{"compound": "(100) K2CdGeSe4 surface", "space_group": "I-42m", "system": "t_film = 7.9 Å", "method": "r²SCAN", "surface formation energy [J/m2]": 0.2}